h-BN-like ZnO with 50% Mg substitution on the cation sublattice, layers constrained to be planar, clamped to the wurtzite phase's (0001) plane at -1% biaxial strain, one quasi-random Zn24Mg24O48 cell; r2SCAN (remark: not checked against measurements); lattice parameter a: 3.222 Å; lattice constant c: 4.688 Å
gaseous SnMe(NMe2)⁺, doublet, cation of: (dimethylamido)(methyl)tin; ωB97X-D3(BJ); center-to-ligand Sn-C separation: 2.144 Å; tin–nitrogen distance: 2.218 Å; C–Sn–N interatomic angle: 89 deg
P-doped amorphous SiO2 (PSG) with eight Si atoms for every P atom (simulation cell Si32P4O74), one triplet O2 molecule, at one cell's bottleneck, in a ring of 6 Si, 1 P and 7 O atoms, centred 1.99 Å from the nearest atom of the undisturbed glass, closest contact O to O 2.48 Å, at the transition state; r²SCAN+rVV10 (remark: the glass is a bond-switching model; the search can miss sites where the gas takes an electron or reacts); highest harmonic frequency of the guest (host atoms fixed): 1620 cm⁻¹; 2nd highest harmonic frequency of the guest (host atoms fixed): 280 cm⁻¹; 3rd highest harmonic vibrational wavenumber of the guest in the rigid glass: 270 cm⁻¹; 4th highest harmonic normal-mode frequency of the gas species with the glass network fixed: 170 cm⁻¹; 5th highest harmonic normal-mode frequency of the gas species with the glass network fixed: 140 cm⁻¹
Ru(chd)(CO)3 adsorbed on Ru(0001) precovered with 10.1 O per nm², 1.59 nm² cell, chd: 1,3-cyclohexadiene; optB88-vdW//rev-vdW-DF2 (remark: the same calculation in rev-vdW-DF2 missed its lab check on clean surfaces); binding energy to the surface (negative if bound): -1.24 eV; adsorption energy penalty vs. the clean surface (positive = weaker binding): 2.21 eV
IGZO (space group R3m, No. 160), substitutional Be impurity at the In site; G₀W₀@r²SCAN + r²SCAN relaxation energies (remark: a charge may not be stable; the host's gap may be too narrow; the carriers probably lie mostly on the host's atoms; not converged with the cell's size; not checked against measurements); E(+1/+2) - E_VBM: 0.87 eV
reactant complex of the gas-phase protolysis TiCpCl3 + HCOOH → Ti(HCOO)CpCl2 + HCl, singlet; ωB97X-D3(BJ); separation of the hydrogen and chlorine atoms between which the reaction forms a bond: 2.33 Å; Mayer bond order of the H–Cl bond formed in the reaction: 0.08
beta-Ga2O3 (space group C2/m), Sn on Ga's site, octahedral Ga site, charge +1, no free-carrier scattering, 1e20 defects/cm³, averaged over directions; PBEsol (partly with r²SCAN force constants) + T-matrix and Boltzmann transport (remark: the same calculation in r2SCAN missed its lab check on dopants that give free carriers; the defect's scattering is probably a little low); phonon thermal conductivity k_ph at 300 K for a Casimir length of 20 nm: 5.54 W/m-K; phonon thermal conductivity k_ph at 300 K for a Casimir length of 100 nm: 8.90 W/m-K; phonon thermal conductivity k_ph at 300 K for a Casimir length of 1000 nm: 13.3 W/m-K
(0001) surface of β-Si3N4 bearing 6.0 NH2 and 6.0 NH per square nanometer, band of the antisymmetric Si-N stretch of NH bonded to two Si (mixed with the rock of NH2 bonded to Si; one mode per cell) at the reacting site after the step N-H* + Hf(NEtMe)4 → N-Hf(NEtMe)3* + HNEtMe, 1.5 nm² cell; r²SCAN+rVV10 (remark: not checked against measurements; the product may have lower forms); infrared intensity per cell for polarization perpendicular to the surface: 1.9 km/mol
α-Al2O3 (space group R-3c), Y on Al's site, charge 0, atom: O with 3 Al at 1.81 to 1.95 Å and 1 Y at 2.06 Å, 2.1 Å from the defect; PBEsol ΔSCF on r²SCAN geometries (remark: such values missed their lab check); O 1s BE shift vs. pristine crystal: -0.28 eV
metal-insulator-metal stack (amorphous Al2O3, TaN(001) electrodes, O excess of 4.8 atoms/nm²), Al atom (bonded to 6 O at 1.88 to 2.05 Å; 3.9 Å into the amorphous Al2O3 from the electrode's outer plane) in a stack; LAK ΔSCF on r²SCAN geometries (remark: atoms' shifts narrowly missed their lab check; one small model of the interface; the stack has a lower, rebuilt form; the shift's zero is unsure by a few tenths of an eV; the frozen core made Al's shifts 12% off in test molecules); Al 2p CLS vs. mean BE in a-Al2O3 at 3–5.5 Å from the metal: 0.26 eV
Ga segregated at the Σ5 (310)[001] symmetric tilt grain boundary in fcc Cu, substituting on the most compressed Cu site, one solute atom per 0.81 nm²; r2SCAN (remark: this method missed its lab check); solute segregation energy, referenced to a substitutional site in bulk Cu (negative values favour segregation): -0.18 eV
rutile TiO2 codoped with 1 La_Ti and 1 Ta_Ti per 16 f.u., lowest arrangement found, stress-free, space group P1, the ideal rutile cell's axes a ≤ b, single domain at 0 K and fixed strain; r²SCAN+rVV10 with PBEsol's Born charges and ε∞ (remark: this method missed its lab check; the rutile cell is partly reconstructed; the rutile cell can't hold a distortion that may lower it; the cell is polar, so this may be a frozen ferroelectric's response; undoped rutile TiO2 comes out much too soft); directionally averaged static relative permittivity ε_r: 132; static dielectric constant ε_0 in the a direction: 102; b-axis static k value: 109; c-axis static κ: 187
gaseous MgH(OEt), name: ethoxohydridomagnesium; binary-encounter-Bethe (BEB) theory on Hartree-Fock orbitals with an ωB97M-V threshold (remark: not checked against measurements); ⟨σ_ion v⟩ for Maxwellian electrons at kT_e = 2 eV: 4.9e-16 m³/s; ⟨σ_ion v⟩ for Maxwellian electrons at kT_e = 3 eV: 3.4e-15 m³/s; ⟨σ_ion v⟩ for Maxwellian electrons at kT_e = 5 eV: 1.9e-14 m³/s; ⟨σ_ion v⟩ for Maxwellian electrons at kT_e = 10 eV: 8.6e-14 m³/s
NiSi(010) (clean surface, Pnma indexing, b = shortest axis), Ga atom (in CH3Ga; bonded to C, and to 2 Ni and 2 Si of the surface) of reacted GaMe3 (split into CH3Ga (on Ni and Si) and 2 × CH3 (on Si)), coverage 0.89 per nm²; r²SCAN on r²SCAN+rVV10 geometries (remark: the thin slab distorts; the surface is metastable, as it has a lower form; other products may be lower); atoms-in-molecules (AIM) charge on Ga in the ground state: 0.64 e; Bader charge on Ga in the core-hole state, including the charge of the hole: 0.45 e; increase in the adsorbate's Bader electron population with the core hole (an overestimate of the charge transfer): 1.15
gaseous IrOF3⁺, cation of: trifluorooxoiridium; ωB97M-V//ωB97X-D3(BJ); spin multiplicity of the lowest electronic state: 2
4H-carborundum, substitutional vanadium impurity at the Si site, on the quasi-cubic site of Si, net spin 0 μB at charge +1 and 1 μB at charge 0; HSE06; E(0/+1) - E_VBM: 1.06 eV; E_CBM - E(0/+1): 2.08 eV
S solute at an asymmetric Σ75 (3 -4 0)/(2 -11 10) boundary (θ = 52.2°) in BCC Mo, lowest arrangement found, 2.69 solute atoms per nm²; RPBE (remark: not checked against measurements); mean segregation energy per solute atom from the most favorable site in bulk Mo, negative if bound: -2.63 eV
VSi2 (space group P6222), free-standing 0.79 nm diameter [2-1-10] nanowire, 18 atoms per repeat, as V6Si12; r2SCAN (remark: not checked against measurements; partly reconstructed from the ideal cut; magnetic here, unlike the bulk, perhaps spuriously); excess energy with respect to bulk at 0 K: 0.859 eV atom⁻¹; surface excess energy based on nominal area at 0 K: 2.19 J m⁻²
H loss from C6H6* to give H* and cyclic CCHCHCHCHCH* on Ir(111); harmonic transition-state theory on rev-vdW-DF2 (remark: this method missed its lab check on barriers); 200 °C forward rate constant, log10(k/s⁻¹): 2.2; 300 °C forward rate constant, log10(k/s⁻¹): 4.2; 400 °C forward rate constant, log10(k/s⁻¹): 5.7; 300 °C reverse rate constant per site at unit coverages, log10(k/s⁻¹): 7.6; log10 of the fraction of gas-phase collisions with the surface that lead to reaction at 300 °C: 0.0
adsorbed Ir2 cluster on the basal plane of monolayer 1T-SnS2, lowest form found, including any reaction with the surface; PBEsol (remark: the same calculation in r2SCAN+rVV10 missed its lab check; it reacts with the surface, and a lower structure may well be missing); average adatom–adatom binding energy per atom of the cluster, isolated-adatom reference (positive = attractive): 0.80 eV; energy per metal atom referenced to the bulk phase of the metal: 0.81 eV; mean adsorption energy per atom relative to free atoms (positive = exothermic): 7.57 eV
Pca2₁ Hf0.5Zr0.5O2 with 12.5% C on the cation sites, stress-free, one quasi-random Hf14Zr14C4O64 cell, single domain, axis 1 the long one and 3 along the polarization as counted from fluorite; HSE06 (remark: not checked against measurements); piezoelectric coefficient e31: -0.70 C m⁻²; piezoelectric coefficient e32: -1.27 C m⁻²; piezoelectric coefficient e15: -0.21 C m⁻²; piezoelectric coefficient e24: 0.35 C m⁻²
P21/c monoclinic phase of HfO2 with Co dopants at 9.38% of cation sites and charge-neutralizing O vacancies at 4.69% of sites, stress-free, one quasi-random Hf29Co3O61 cell; r²SCAN+rVV10; Co effective coordination number: 5.6; mean bond length around Co: 2.114 Å; Hf effective coordination number: 6.5; mean bond length around Hf: 2.115 Å; O effective coordination number: 3.4; mean bond length around O: 2.116 Å
methylated amorphous SiO2 as a model for SiOCH, with 2.8 Si–CH3 nm⁻² and 1.4 OH nm⁻², reaction O-H* + Hf(NO3)4 → O-Hf(NO3)3* + HNO3, 1.45 nm² cell; HSE06-D3(BJ)//r²SCAN+rVV10 (remark: not checked against measurements; one patch of a glass that a learned potential made; other bonds change too; the product isn't quite the equation's; the slab may have a lower form); reaction energy from the separated reactants to the separated products: -0.32 eV
copper dialuminide (space group I4/mcm, No. 140), substitutional Mo impurity at the Cu site; RPBE on r²SCAN geometries (remark: not checked against measurements); dissolution energy of Mo with elemental bulk Mo and Cu as reference states: 1.11 eV
HCl-covered hydroxylated monoclinic HfO2(-111) (terminal OH 2.3 nm⁻², bridging OH 2.3 nm⁻², HCl 6.1 nm⁻²), 1.31 nm² cell; r²SCAN+rVV10 (remark: from a provisional projection); initial-state average ICOHP of the back bonds to O left unbroken, for surface Hf that gains 1 added Cl neighbors: -4.82 eV; final-state average ICOHP of the unbroken back bonds to O of surface Hf atoms having 1 added Cl neighbors: -4.45 eV
gas-phase EI fragmentation SeH(NH2) + e⁻ → [Se(NH2)]⁺ + H + 2e⁻; PBE0-D3(BJ)//ωB97X-D3(BJ) (remark: not checked against measurements); E_th (thermochemical, 0 K): 11.30 eV
an isolated pair of neutral Ne and Pd atoms, lowest electronic state found, head-on collision, by centre-of-mass energy; scalar-relativistic r²SCAN (remark: not checked against measurements); classical turning point at 1 eV: 1.889 Å; classical turning point at 3 eV: 1.666 Å; classical turning point at 10 eV: 1.419 Å; classical turning point at 30 eV: 1.189 Å; classical turning point at 100 eV: 0.929 Å; classical turning point at 300 eV: 0.696 Å
aluminium (space group Fm-3m, No. 225), randomly distributed substitutional Si on Al sites, 12.0 per 100 lattice sites; PBEsol; closest Si···Si contact: 2.73 Å; closest Si···Al contact: 2.71 Å; closest Al···Al contact: 2.74 Å
gaseous Cu(OtBu), name: (tert-butoxo)copper; ωB97M-V without VV10//ωB97X-D3(BJ); dipole moment: 3.70 D
amorphous In-Ga-Zn oxide (In:Ga:Zn = 4:2:3), In atom (with a share of the trapped electrons; neighbours O at 2.16, 2.22 and 2.26 Å; H at 2.28 Å; nearest metal In at 2.80 Å; 1.71 Å from the defect) at an O vacancy holding one H (charge -1; as H on metal; the missing O was bonded to 2 In and 1 Zn; nearest metals In at 1.7 Å, In at 2.1 Å, Zn at 2.1 Å, In at 3.4 Å and In at 3.5 Å); r2SCAN (remark: not checked against measurements; a learned potential made the glass; metals trap two of the electrons, and in HSE06 such forms are almost never as stable as charge +1; without the cell's charged background, about 0.2 eV higher per unit of positive charge; with the core hole its sign may differ); initial-state indium 1s core-electron binding energy minus its mean value in the film without defects: 0.76 eV; defect-induced initial-state shift in the In 1s binding energy of the same atom: 0.48 eV
hydroxylated m-ZrO2(-111) with 4.5 bridging OH/nm², MoCl5 adsorbed on a full inhibitor layer of butylphosphonic acid (bound by BuPO3H2 + OH* → PC4H10O3* + H2O; 4.5 per nm²), less one molecule per cell,, 1.33 nm² cell; r²SCAN+rVV10 (remark: not checked against measurements; the reference layer relaxed to a lower form); molecular adsorption energy, E(surface + molecule) − E(surface) − E(molecule): -0.69 eV
the reaction [RuCl2(CO)3]2(g) + 5/3 Si3H8(g) → Ru2Si3(s) + 2 SiCl2(g) + 6 CO(g) + 20/3 H2(g); RPBE//rev-vdW-DF2 (remark: this method missed its lab check, putting depositions too far uphill); reaction energy (electronic): 1.80 eV; ΔG at 200 °C with each gas at 1 bar: -6.29 eV; ΔG at 300 °C with each gas at 1 bar: -7.81 eV; ΔG at 400 °C with each gas at 1 bar: -9.31 eV